Computed values

According to DD-RSH-CAM, a sulfur vacancy (V_S) in Sb2S3 (C2/m) (crystallographic site 4i, (x, y, z) = (0.43, 0, 0.15)) (remark: further charges may be stable) has a charge-state transition level (2−/2+) referenced to the VBM of 1.34 eV and a charge-state transition level (2−/2+) under the CBM of 0.50 eV.
According to r2SCAN with HSE06 band edges, an oxygen-on-fluorine antisite defect (O_F) in Ag2PO3F (C2/c) (remark: further charges may be stable) has an acceptor ionization energy (−/0) of 1.32 eV and a charge-state transition level (−/0) under the CBM of 1.35 eV.
According to HSE06 hybrid DFT, a vanadium self-interstitial in Ta9VO25 (I-4) has a charge-state transition level (4+/5+) referenced to the VBM of 0.14 eV, a charge-state transition level (4+/5+) under the CBM of 3.91 eV, a charge-state transition level (3+/4+) referenced to the VBM of 1.58 eV, a charge-state transition level (3+/4+) under the CBM of 2.47 eV, a charge-state transition level (2+/3+) referenced to the VBM of 3.36 eV and a charge-state transition level (2+/3+) under the CBM of 0.68 eV.
According to r2SCAN with HSE06 band edges, an iridium vacancy (V_Ir) in MgTa2Ir3Sb3 (Cc) (4a (0.36, 0.41, 0.11)) has a charge-state transition level (0/+) referenced to the VBM of 1.30 eV and a donor ionization energy (0/+) of 0.22 eV.
According to r2SCAN with HSE06 band edges, Mg vacancy in chalcopyrite MgSiP2 (I-42d) has a charge-state transition level (3+/4+) referenced to the VBM of 0.28 eV, a charge-state transition level (3+/4+) under the CBM of 1.73 eV, a charge-state transition level (2+/3+) referenced to the VBM of 0.34 eV, a charge-state transition level (2+/3+) under the CBM of 1.66 eV, a charge-state transition level (2−/−) referenced to the VBM of 1.14 eV and a charge-state transition level (2−/−) under the CBM of 0.86 eV.
At the r2SCAN+rVV10 with HSE06 band edges level, a strontium self-interstitial (Sr_i) in SrMg2As2 (P-3m1) (remark: further charges may be stable) shows a charge-state transition level (+/2+) referenced to the VBM of 1.83 eV, a charge-state transition level (+/2+) under the CBM of 0.12 eV, a charge-state transition level (0/+) referenced to the VBM of 1.92 eV and a donor ionization energy (0/+) of 0.03 eV.
At the HSE06 hybrid DFT level, N on O's site in P2Te2O9 (Cc) (site 4a at 0.48 0.11 0.39) shows an acceptor ionization energy (−/0) of 1.79 eV and a charge-state transition level (−/0) under the CBM of 3.28 eV.
At the r2SCAN meta-GGA level, La on Hf's site next to interstitial Cu in monoclinic HfO2 (P21/c) shows a charge-state transition level (+/2+) referenced to the VBM of 0.62 eV, a charge-state transition level (0/+) referenced to the VBM of 1.87 eV and a charge-state transition level (2−/0) referenced to the VBM of 4.16 eV.
According to r2SCAN+rVV10 with HSE06 band edges, I on Se's site in In6Se7 (P21/m) (site 2e at 0.16 0.25 0.49) (remark: further charges may be stable) has a charge-state transition level (0/+) referenced to the VBM of 0.30 eV and a donor ionization energy (0/+) of 0.00 eV.
At the HSE06 hybrid DFT level, samarium substituting for hafnium (Sm_Hf) in Hf3SiO8 (I-42m) (2a (0, 0, 0)) (remark: 4f levels left out) shows a charge-state transition level (0/+) referenced to the VBM of 0.63 eV, a donor ionization energy (0/+) of 5.69 eV, an acceptor ionization energy (−/0) of 0.74 eV and a charge-state transition level (−/0) under the CBM of 5.58 eV.
At the HSE06 hybrid DFT level, a magnesium-on-copper antisite defect (Mg_Cu) in Cu2MgSnTe4 (I-42m) shows a charge-state transition level (0/+) referenced to the VBM of 0.90 eV and a donor ionization energy (0/+) of 0.03 eV.
At the r2SCAN with HSE06 band edges level, an oxygen self-interstitial (O_i) in Ba2CaPd3O6 (Fmmm) (remark: further charges may be stable) shows a charge-state transition level (2−/−) referenced to the VBM of 1.80 eV and a charge-state transition level (2−/−) under the CBM of 1.26 eV.